Simulation summary

Mg2C3 (Pnnm); r2SCAN+rVV10; shear modulus: 49 GPa; Young's modulus: 126 GPa
Ga2ZnGeP4 (I-4, no. 82); r2SCAN; shear modulus: 57 GPa; Young's modulus: 139 GPa
cubic CaTiO3 (Pm-3m); r2SCAN; shear modulus: 117 GPa; Young's modulus: 291 GPa; vs measured: CaTiO3 (perovskite, Pnma): shear modulus = 104 GPa (isotropic aggregate)
Zr3GaB (Pm-3m); r2SCAN; shear modulus: 84.4 GPa; Young's modulus: 205 GPa
CsGeH3 (R3m, no. 160); r2SCAN+rVV10; shear modulus: 6 GPa; Young's modulus: 16 GPa
Zr4Y2Li2NaN8 (P3m1, no. 156); PBEsol; shear modulus: 96 GPa; Young's modulus: 236 GPa
GaV6Si (Pm-3, no. 200); r2SCAN; shear modulus: 76 GPa; Young's modulus: 202 GPa
PbK2TeCl2 (I4/mmm, no. 139); r2SCAN+rVV10; shear modulus: 14.1 GPa; Young's modulus: 36.2 GPa
NH4In4IBr4 (P-4, no. 81); r2SCAN+rVV10; shear modulus: 8 GPa; Young's modulus: 22 GPa
Cu2MgHfO4 (P2/m); r2SCAN; shear modulus: 49 GPa; Young's modulus: 132 GPa
MnLiN2 (I-42d, no. 122); r2SCAN; shear modulus: 51 GPa; Young's modulus: 131 GPa
ZnHgTe2 (I-42d, no. 122); r2SCAN; shear modulus: 19 GPa; Young's modulus: 50 GPa
In2HgTe4 (R3, no. 146); r2SCAN+rVV10; shear modulus: 11 GPa; Young's modulus: 29 GPa
CdAg2GeS4 (Pna2_1, no. 33); r2SCAN; shear modulus: 16 GPa; Young's modulus: 43 GPa
Ba3AsN (Pnma, no. 62); r2SCAN+rVV10; shear modulus: 19 GPa; Young's modulus: 50 GPa
Pd3Ni2 (C2/m, no. 12); r2SCAN; shear modulus: 64 GPa; Young's modulus: 170 GPa
CrAl18Y9Ca3SiO48 (P1, no. 1); r2SCAN+U; shear modulus: 107 GPa; Young's modulus: 267 GPa
Hf3TiNi4Ge4 (I-42m); r2SCAN; shear modulus: 93 GPa; Young's modulus: 233 GPa
Ba2Fe4OS5 (Pmm2); r2SCAN; shear modulus: 21 GPa; Young's modulus: 55 GPa
NaSmW2O8 (I-4); r2SCAN; shear modulus: 36 GPa; Young's modulus: 94 GPa
BaS8 (C2, no. 5); r2SCAN; shear modulus: 6 GPa; Young's modulus: 16 GPa
Tc3Y2Si (P6_3/mmc, no. 194); r2SCAN+rVV10; shear modulus: 53 GPa; Young's modulus: 145 GPa
Cu7Ge (Pmn2_1, no. 31); r2SCAN; shear modulus: 52 GPa; Young's modulus: 140 GPa
CuO (C2/c, no. 15); r2SCAN+U; shear modulus: 30 GPa; Young's modulus: 84 GPa